Compound	Space group	System	Theory	Calculated VBM–CBM gap [eV]	experimental value
ordered Sn$_{0.125}$Si$_{0.875}$	P$\bar{4}$m2	-0.5% biaxial strain in the (001) plane	HSE12s	0.8	-
KNa$_2$Sb	Fm$\bar{3}$m	+1.6% biaxial strain in the (001) plane, other dimensions held	HSE06@PBE	1.3	unstrained KNa2Sb (Fm-3m): band gap = 1.0 eV